Computed values

- Sr3(BO3)As (space group P63/mmc, hexagonal), temperature: 900, bands: hse06, carriers: holes, doping: 19: r²SCAN's bands fitted to HSE06's (without spin-orbit coupling) HSE06 energy gap Eg of the underlying band structure 2.81 eV
- CdGaSbS (space group R3m, rhombohedral), temperature: 300, bands: hse06, carriers: electrons, doping: 18: r²SCAN's bands fitted to HSE06's (without spin-orbit coupling) HSE06 energy gap Eg of the underlying band structure 0.87 eV
- ZnInAsS (space group R3m, rhombohedral), temperature: 600, bands: hse06, carriers: holes, doping: 19: r²SCAN's bands fitted to HSE06's (without spin-orbit coupling) HSE06 energy gap Eg of the underlying band structure 0.90 eV
- Ga4Sb3As (space group P-43m), temperature: 900, bands: hse06, carriers: electrons, doping: 19: r²SCAN's bands fitted to HSE06's (without spin-orbit coupling) HSE06 energy gap Eg of the underlying band structure 0.48 eV
- InTe (space group P63/mmc, hexagonal), temperature: 600, bands: hse06, carriers: holes, doping: 19: r²SCAN's bands fitted to HSE06's (without spin-orbit coupling) HSE06 energy gap Eg of the underlying band structure 0.81 eV
- NaSrP (space group P-62m, hexagonal), temperature: 300, bands: hse06, carriers: electrons, doping: 19: r²SCAN's bands fitted to HSE06's (without spin-orbit coupling) HSE06 energy gap Eg of the underlying band structure 2.01 eV
- ZrCuSiAs-type LaZnAsO, temperature: 300, bands: hse06, carriers: electrons, doping: 19: r²SCAN's bands fitted to HSE06's (without spin-orbit coupling) HSE06 energy gap Eg of the underlying band structure 1.32 eV
- ordered AgGaSe0.5S1.5 (space group C2, monoclinic), temperature: 600, bands: hse06, carriers: holes, doping: 19: r²SCAN's bands fitted to HSE06's (without spin-orbit coupling) HSE06 energy gap Eg of the underlying band structure 2.03 eV
- hexagonal antiperovskite Ba3BiN, temperature: 600, bands: hse06, carriers: holes, doping: 19: r²SCAN's bands fitted to HSE06's (without spin-orbit coupling) HSE06 energy gap Eg of the underlying band structure 1.47 eV